Simulation summary

nitrided SiO2 on (001) silicon, Si dangling bond (backed by three Si, a centre of the Pb family) (charge -1; 1.0 Å into the Si from the interface; nearest its centre are Si at 0.0 Å, Si at 2.3 Å and Si at 2.4 Å) in a stack
functional: PBEsol on HSE06 geometries
remark: atoms' shifts narrowly missed their lab check; one small model of the interface
defect-induced initial-state Si 2p core-level shift for one atom 3.9 Å from the defect center: -0.38 eV
defect-induced initial-state Si 2p core-level shift for one atom 4.0 Å from the defect center: -0.34 eV
initial-state contribution to the defect-induced O 1s binding-energy shift ΔE_B, averaged over 2 atoms at a distance of 4.0 Å from the defect center: -0.39 eV

nitrided 4H-SiC(11-20)/SiO2 stack, Si vacancy with added 4 H (charge 0; 1.9 Å into the 4H-SiC from the interface; nearest its centre are H at 1.0 Å, H at 1.0 Å and H at 1.2 Å) in a stack
functional: PBEsol on HSE06 geometries
remark: atoms' shifts narrowly missed their lab check; one small model of the interface
initial-state contribution to the defect-induced Si 2p binding-energy shift ΔE_B, averaged over 2 atoms at a distance of 3.1 Å from the defect center: -0.07 eV
defect-induced initial-state C 1s core-level shift for one atom 3.1 Å from the defect center: 0.07 eV
defect-induced initial-state Si 2p core-level shift for one atom 3.2 Å from the defect center: -0.14 eV
defect-induced initial-state O 1s core-level shift for one atom 3.2 Å from the defect center: 0.11 eV
initial-state contribution to the defect-induced Si 2p binding-energy shift ΔE_B, averaged over 4 atoms at a distance of 3.3 Å from the defect center: -0.15 eV
defect-induced initial-state Si 2p core-level shift for one atom 3.4 Å from the defect center: -0.07 eV

HfO2/nitrided-SiO2 gate stack on Si(001), Si dangling bond (backed by three Si) (charge -1; 0.5 Å into the Si from the Si/SiO2 interface at the channel's upper face; nearest its centre are Si at 0.0 Å, Si at 2.3 Å and Si at 2.3 Å) in a stack
functional: PBEsol on HSE06 geometries
remark: atoms' shifts narrowly missed their lab check; one small model of the interface
initial-state Si 2p binding-energy shift caused by the defect (one atom 3.9 Å from the defect's centre, the 4th highest in value of 4 sorts there): -0.38 eV
defect-induced ΔE_B(Si 2p) (initial state, one atom 3.9 Å from the defect center, 3rd highest of 4 distinct values there): -0.27 eV
initial-state ΔBE(Si 2p) due to the defect (single atom, 2nd highest ΔBE of 4 site types 3.9 Å from defect center): -0.21 eV
defect-induced Si 2p core-level binding energy shift (initial-state approximation, single atom at 3.9 Å from the defect centre, highest-valued of 4 groups there): -0.15 eV
defect-induced initial-state O 1s core-level shift for one atom 3.9 Å from the defect center: -0.39 eV